Computed values

Sc3Te4 in C2/m, No. 12, (001) facet, 6.3 Å film / r²SCAN / vacuum work function: 4.86 eV
Pt4Ni3Ga in I4/mmm, No. 139, (100) facet, 3.8 Å film / HSE06 (remark: doubtful: the cells may be in different spin or electronic states, so their differences needn't come from the stated change) / vacuum work function: 5.00 eV
BaLa2Se3 in P-3m1, No. 164, (10-10) facet, 7.5 Å film / r²SCAN / vacuum work function: 3.27 eV
CoNiGe, (10-10) film, about 11 Å thick (on the ordered crystal's own axes), with Pt for the outermost Co / HSE06 (remark: doubtful) / vacuum work function: 4.86 eV
Nb4SbSe8 in F-43m, No. 216, (001) facet, 5.3 Å film / vdW-DF2 / vacuum work function: 5.14 eV
Sc3RhNi2 in P4/mmm, (110) surface, 4.4 Å film / HSE06 / vacuum work function: 3.37 eV
LaAg3Al in I4mm, No. 107, (100) facet, 8.6 Å film / PBEsol / vacuum work function: 3.60 eV
ZrReS4 in C2/m, No. 12, freestanding sheet, 1 layer / r²SCAN / vacuum work function: 5.82 eV
Y2PTe in P63/mmc, (11-20) surface, 4.1 Å film / PBEsol / vacuum work function: 3.53 eV
TiRhSi, slab cut parallel to the (100) plane, about 12 Å thick / PBEsol / vacuum work function: 3.50 eV
Cu3Sn in P63/mmc, No. 194, (0001) facet, 6.4 Å film / PBEsol / vacuum work function: 4.65 eV
Zr2TiN in Immm, No. 71, (010) facet, 8.1 Å film / PBEsol / vacuum work function: 3.37 eV
MgRuNiAl in F-43m, No. 216, (110) facet, 8.4 Å film / r²SCAN / vacuum work function: 4.34 eV
Hf4ZnAlN2 in P-6m2, No. 187, (11-20) facet, 8.0 Å film / r2SCAN+SOC / vacuum work function: 3.19 eV
TiV2Ir in F-43m, No. 216, (110) facet, 8.5 Å film / MS-B86bl / vacuum work function: 4.46 eV
Au2Ga5, slab cut parallel to the (001) plane, about 10 Å thick (on the ordered crystal's own axes), with Ag for the outermost Au / PBEsol / vacuum work function: 4.27 eV
Ir4Co5 in I4/mmm, No. 139, (100) facet, 7.7 Å film / r2SCAN+rVV10 / vacuum work function: 4.71 eV
FeIrPt6 in I4/mmm, (100) surface, 3.9 Å film / HISS (remark: doubtful) / vacuum work function: 5.50 eV
Ba2TiMnSe6, slab cut parallel to the (10-10) plane, about 12 Å thick, with Te for the outermost Se / r²SCAN / vacuum work function: 4.22 eV
Fe2Ir5Ni2, slab cut parallel to the (001) plane, about 11 Å thick (on the ordered crystal's own axes) / PBEsol (remark: not the ground state) / vacuum work function: 5.17 eV
CaIr2B2 in Fddd, No. 70, (010) facet, 6.9 Å film / vdW-DF-cx / vacuum work function: 4.14 eV
ScPt4Al3 in R-3m, No. 166, (11-20) facet, 10.7 Å film / r²SCAN / vacuum work function: 4.70 eV
NbCo4Al5 in P4/mmm, (110) surface, 4.0 Å film / PBEsol / vacuum work function: 4.65 eV
Sc5BiTe4 in Immm, No. 71, (010) facet, 5.8 Å film / HSE06 / vacuum work function: 3.58 eV
HfRuPdGa in I-4m2, No. 119, (100) facet, 10.5 Å film / WC / vacuum work function: 4.27 eV
MoBiO4 in Pnc2, No. 30, (010) facet, 5.4 Å film / PBEsol (remark: doubtful) / vacuum work function: 4.20 eV
Mg2LaZn2 in I4/mmm, No. 139, (100) facet, 6.5 Å film / HSE06 / vacuum work function: 3.24 eV
SrSnS2F in P4/nmm, No. 129, (100) facet, 3.9 Å film / SCAN+rVV10 / vacuum work function: 5.10 eV
Zr6AuAg in I4/mmm, No. 139, (100) facet, 11.2 Å film / PBEsol / vacuum work function: 3.92 eV
Li4CuNBr2 in Immm, (100) surface, 9.1 Å film / WC / vacuum work function: 3.05 eV
Co4NiCu in P3m1, (11-20) surface, 4.9 Å film / PBEsol / vacuum work function: 4.56 eV
Ta2NbP3, slab cut parallel to the (10-10) plane, about 10 Å thick ({11-20} on the underlying hexagonal axes), with Ti for the outermost Ta / r²SCAN / vacuum work function: 3.95 eV